Simulation summary

| formula | case | theory | remark | result |
|---|---|---|---|---|
| amorphous oxide of Ga and Zn in the atomic ratio 1:5 | Zn atom (bonded to 4 O; 3.55 Å from the defect) at an O vacancy (charge +2; the missing O was bonded to 1 Ga and 2 Zn; nearest metals Ga at 1.8 Å, Zn at 2.1 Å, Zn at 2.5 Å, Zn at 3.2 Å and Zn at 3.6 Å) | HSE06 on r2SCAN geometries | such values missed their lab check; a learned potential made the glass | quadrupole coupling C_Q of ⁶⁷Zn 19.4 MHz |
| glassy InGaZnO4 | Zn atom (bonded to 3 O; 3.94 Å from the defect) at an O vacancy (charge +2; the missing O was bonded to 3 In; nearest metals In at 2.1 Å, In at 2.2 Å, In at 2.4 Å, Ga at 3.2 Å and In at 3.3 Å) | HSE06 on r2SCAN geometries | such values missed their lab check; a learned potential made the glass | quadrupole coupling C_Q of ⁶⁷Zn 53.4 MHz |
| amorphous Ga-Zn oxide (Ga:Zn = 1:2) | Zn atom (neighbours O at 1.82, 1.84 and 1.97 Å; nearest metal Zn at 2.75 Å; 2.13 Å from the defect) at an O vacancy (charge +2; the missing O was bonded to 2 Ga and 2 Zn; nearest metals Zn at 2.1 Å, Ga at 2.5 Å, Ga at 2.6 Å, Ga at 2.6 Å and Zn at 2.7 Å) | r2SCAN | such values missed their lab check; a learned potential made the glass | quadrupole coupling C_Q of ⁶⁷Zn 52.3 MHz; field-gradient asymmetry η 0.58 |
| amorphous oxide of In and Zn in the atomic ratio 1:1 | Zn atom (bonded to 4 O; 3.33 Å from the defect) at an O vacancy holding two H (charge 0; as two H on metals; the missing O was bonded to 3 In; nearest metals In at 1.9 Å, In at 2.3 Å, In at 2.4 Å, Zn at 3.2 Å and Zn at 3.3 Å) | LAK on r2SCAN geometries | such values missed their lab check; a learned potential made the glass; includes a lasting rearrangement of the glass | quadrupole coupling C_Q of ⁶⁷Zn 32.2 MHz |
| a-InGaZnO (In:Ga:Zn = 1:3:6) | Zn atom (bonded to 5 O; 2.70 Å from the defect) at an O vacancy with one H 2.9 Å away (charge -1; as H on metal; the missing O was bonded to 1 Ga and 2 Zn; the metals nearest to the vacant site are Ga at 1.5 Å, Zn at 1.7 Å, Zn at 1.8 Å, Zn at 2.7 Å and Ga at 3.3 Å) | HSE06 on r2SCAN geometries | such values missed their lab check; a learned potential made the glass; metals trap two of the electrons, and in HSE06 such forms are almost never as stable as charge +1 | quadrupole coupling C_Q of ⁶⁷Zn 19.6 MHz |
| a-InGaZnO (In:Ga:Zn = 2:3:1) | Zn atom (bonded to 4 O; 3.38 Å from the defect) at an O vacancy holding one H (charge -1; as H on metal; the missing O was bonded to 2 In and 2 Ga; nearest metals In at 1.6 Å, In at 2.1 Å, Ga at 2.2 Å, Ga at 2.3 Å and Zn at 3.4 Å) | LAK on r2SCAN geometries | such values missed their lab check; a learned potential made the glass; metals trap two of the electrons, and in HSE06 such forms are almost never as stable as charge +1 | quadrupole coupling C_Q of ⁶⁷Zn 25.3 MHz |
| amorphous oxide of In and Zn in the atomic ratio 1:3 | Zn atom (bonded to 4 O; 3.37 Å from the defect) at an O vacancy holding one H (charge -1; as H on metal; the missing O was bonded to 3 In and 1 Zn; nearest metals Zn at 1.8 Å, In at 1.9 Å, Zn at 2.0 Å, In at 2.8 Å and In at 3.7 Å) | r2SCAN | such values missed their lab check; a learned potential made the glass; it may ionize in a larger cell; metals trap two of the electrons, and in HSE06 such forms are almost never as stable as charge +1; includes a lasting rearrangement of the glass | quadrupole coupling C_Q of ⁶⁷Zn -32.7 MHz; field-gradient asymmetry η 0.21 |
| amorphous In-Ga-Zn oxide (In:Ga:Zn = 1:2:1) | Zn atom (bonded to 3 O and 1 H; to 4 O without the defect; 1.91 Å from the defect) at an O vacancy holding one H (charge -1; as H on metal; the missing O was bonded to 1 In, 1 Ga and 1 Zn; nearest metals In at 1.6 Å, Zn at 1.9 Å, Ga at 2.1 Å, Ga at 3.1 Å and Ga at 3.3 Å) | HSE06 on r2SCAN geometries | such values missed their lab check; a learned potential made the glass; it may ionize in a larger cell; metals trap two of the electrons, and in HSE06 such forms are almost never as stable as charge +1; includes a lasting rearrangement of the glass | quadrupole coupling C_Q of ⁶⁷Zn 15.0 MHz |
| amorphous oxide of In and Zn in the atomic ratio 2:1 | Zn atom (bonded to 5 O; to 4 O without the defect; 2.40 Å from the defect) at interstitial H (charge -1; as a hydroxyl; nearest metals Zn at 2.4 Å, In at 2.5 Å, Zn at 2.8 Å, Zn at 2.8 Å and Zn at 2.9 Å) | r2SCAN | such values missed their lab check; a learned potential made the glass; it may ionize in a larger cell; metals trap two of the electrons, and in HSE06 such forms are almost never as stable as charge +1; includes a lasting rearrangement of the glass | quadrupole coupling C_Q of ⁶⁷Zn 27.5 MHz; field-gradient asymmetry η 0.07 |
| amorphous oxide of Ga and Zn in the atomic ratio 2:1 | Zn atom (bonded to 4 O; 2.53 Å from the defect) at interstitial H (charge -1; as a hydroxyl; nearest metals Ga at 2.5 Å, Zn at 2.5 Å, Zn at 2.5 Å, Zn at 2.6 Å and Ga at 2.7 Å) | r2SCAN | such values missed their lab check; a learned potential made the glass; metals trap two of the electrons; includes a lasting rearrangement of the glass | quadrupole coupling C_Q of ⁶⁷Zn -20.7 MHz; field-gradient asymmetry η 0.36 |
| a-InGaZnO (In:Ga:Zn = 1:3:2) | Zn atom (bonded to 4 O; 3.98 Å from the defect) at an O vacancy holding one H (charge -1; as H on metal; the missing O was bonded to 2 Ga and 2 Zn; nearest metals Ga at 1.8 Å, Zn at 2.2 Å, Ga at 2.4 Å, Zn at 3.3 Å and Ga at 3.6 Å) | HSE06 on r2SCAN geometries | such values missed their lab check; a learned potential made the glass; metals trap two of the electrons, and in HSE06 such forms are almost never as stable as charge +1 | quadrupole coupling C_Q of ⁶⁷Zn 24.6 MHz |
| amorphous oxide of Ga and Zn in the atomic ratio 1:1 | Zn atom (bonded to 4 O; 3.98 Å from the defect) at an O vacancy (charge +2; the missing O was bonded to 4 Zn; nearest metals Zn at 1.8 Å, Zn at 2.1 Å, Zn at 2.4 Å, Zn at 2.5 Å and Ga at 3.0 Å) | HSE06 on r2SCAN geometries | such values missed their lab check; a learned potential made the glass | quadrupole coupling C_Q of ⁶⁷Zn 21.0 MHz |
| a-InGaZnO (In:Ga:Zn = 3:2:1) | Zn atom (bonded to 5 O at 1.91 to 2.22 Å), defect-free, melt-quenched sample 7 | r2SCAN with semicore states | such values missed their lab check; a learned potential made the glass | quadrupole coupling C_Q of ⁶⁷Zn 21.0 MHz |
| amorphous oxide of In and Zn in the atomic ratio 1:2 | Zn atom (bonded to 5 O; 3.68 Å from the defect) at an O vacancy with one H 2.9 Å away (charge -1; as H on metal; the missing O was bonded to 1 In and 3 Zn; the metals nearest to the vacant site are Zn at 1.5 Å, Zn at 1.6 Å, Zn at 1.9 Å, In at 2.7 Å and In at 2.9 Å) | HSE06 on r2SCAN geometries | such values missed their lab check; a learned potential made the glass; metals trap two of the electrons, and in HSE06 such forms are almost never as stable as charge +1 | quadrupole coupling C_Q of ⁶⁷Zn 17.3 MHz |
| amorphous oxide of In and Zn in the atomic ratio 1:5 | Zn atom (bonded to 4 O at 1.98 to 2.04 Å), defect-free, melt-quenched sample 6 | LAK on r2SCAN geometries | such values missed their lab check; a learned potential made the glass | quadrupole coupling C_Q of ⁶⁷Zn 15.5 MHz |
| amorphous In-Ga-Zn oxide (In:Ga:Zn = 1:1:2) | Zn atom (bonded to 5 O; to 4 O without the defect; 3.70 Å from the defect) at an O vacancy holding one H (charge -1; as H on metal; the missing O was bonded to 1 Ga and 2 Zn; nearest metals Zn at 1.6 Å, Ga at 1.7 Å, Zn at 2.1 Å, Zn at 3.2 Å and Ga at 3.3 Å) | LAK on r2SCAN geometries | such values missed their lab check; a learned potential made the glass; it may ionize in a larger cell; metals trap two of the electrons, and in HSE06 such forms are almost never as stable as charge +1 | quadrupole coupling C_Q of ⁶⁷Zn 9.5 MHz |
| amorphous oxide of In and Zn in the atomic ratio 5:1 | Zn atom (bonded to 4 O; 3.82 Å from the defect) at an O vacancy holding one H (charge -1; as H on metal; the missing O was bonded to 3 In; nearest metals In at 1.8 Å, In at 2.1 Å, In at 2.4 Å, In at 3.4 Å and In at 3.6 Å) | HSE06 on r2SCAN geometries | such values missed their lab check; a learned potential made the glass; it may ionize in a larger cell; metals trap two of the electrons, and in HSE06 such forms are almost never as stable as charge +1 | quadrupole coupling C_Q of ⁶⁷Zn -20.2 MHz |
| a-InGaZnO (In:Ga:Zn = 4:1:1) | Zn atom (neighbours O at 1.89, 1.99 and 2.05 Å; H at 1.64 Å; nearest metal In at 3.00 Å; 1.64 Å from the defect) at an O vacancy holding two H (charge 0; as two H on metals; the missing O was bonded to 3 In and 1 Zn; nearest metals In at 2.2 Å, Zn at 2.2 Å, In at 2.3 Å, In at 2.5 Å and Ga at 3.2 Å) | LAK on r2SCAN geometries | such values missed their lab check; a learned potential made the glass | quadrupole coupling C_Q of ⁶⁷Zn 20.4 MHz; field-gradient asymmetry η 0.72 |
| amorphous In-Ga-Zn oxide (In:Ga:Zn = 3:1:1) | Zn atom (bonded to 4 O at 1.88 to 2.05 Å), defect-free, quenched sample 7 | LAK on r2SCAN geometries | such values missed their lab check; a learned potential made the glass | quadrupole coupling C_Q of ⁶⁷Zn 32.6 MHz |
| a-InGaZnO (In:Ga:Zn = 2:1:1) | Zn atom (bonded to 4 O at 1.90 to 2.07 Å), defect-free, melt-quenched sample 8 | r2SCAN with semicore states | such values missed their lab check; a learned potential made the glass | quadrupole coupling C_Q of ⁶⁷Zn 21.1 MHz |
| amorphous In-Ga-Zn oxide (In:Ga:Zn = 1:1:4) | Zn atom (bonded to 4 O at 1.91 to 2.07 Å), defect-free, quenched sample 6 | LAK on r2SCAN geometries | such values missed their lab check; a learned potential made the glass | quadrupole coupling C_Q of ⁶⁷Zn 21.7 MHz |
| a-InGaZnO (In:Ga:Zn = 2:1:3) | Zn atom (bonded to 4 O; 3.92 Å from the defect) at interstitial H (charge -1; as H on metal; nearest metals In at 1.9 Å, In at 2.0 Å, In at 3.0 Å, Zn at 3.5 Å and Zn at 3.6 Å) | HSE06 on r2SCAN geometries | such values missed their lab check; a learned potential made the glass; usually not the lowest form at this charge; includes a lasting rearrangement of the glass | quadrupole coupling C_Q of ⁶⁷Zn 20.8 MHz |